First-principles data

Task: estimate the r2SCAN+SOC result for triclinic ordered Hf₀.₃₇₅Zr₀.₆₂₅N (#2).
Answer: density of electronic states g(E) within roughly 0.4 eV on either side of the Fermi level 0.300 states/eV per atom

Task: estimate the PBEsol result for a neutral S-on-Te antisite (site 4 of 4) in a sheet of Ga6Te4SeS (60-atom cell) (remark: doubtful).
Answer: IP 5.31 eV

Task: estimate the PET-MAD-S 1.6 (machine-learned potential) result for RbLiPbCl6 (P312).
Answer: frequency of the lowest Γ-point optical mode (negative values denote imaginary frequencies) 53.94 cm⁻¹

In experiments on bulk Sc2Se3 (Fddd), the band gap is 2.13 eV.
Task: estimate the HSE06+D3 result for a sheet of Sc2Se3 (R-3m) (2 layers).
Answer: calculated direct gap Eg,dir 2.916 eV